Computed values

compound & space group & system & functional & remark & result & lab value \\
\hline
trigonal ordered SnS1.5Te0.5 & P3m1 & Bi_Te center, 1 in 4 & AM05 & doubtful: it includes the strain energy of another functional's geometry & ΔE_sub -0.04 eV & - \\
monoclinic ordered Hf0.2Zr0.8N & C2/m & neutral V_Zr center (site 1 of 2), 30-atom cell & PBE & - & density of states N(E) averaged over approximately E_F ± 0.4 eV 0.258 states/eV per atom & - \\
tetragonal ordered In0.5Al0.5N(110) & I-42d & 6.6 Å film & PBEsol & - & calculated direct gap E_g,dir 1.328 eV & In0.5Al0.5N (alloy, wurtzite, P63mc): optical gap 2.56 eV (film, sputtered on sapphire, degenerate n-type 10^20-10^21 cm-3, Burstein-Moss shifted) \\
zinc-blende Si0.5Ge0.5(110) & F-43m & 3.9 Å film, hydrogen-capped & revTPSS & doubtful: it includes the strain energy of another functional's geometry & surface energy referenced to the bulk and molecular H2 0.228 J m⁻² & - \\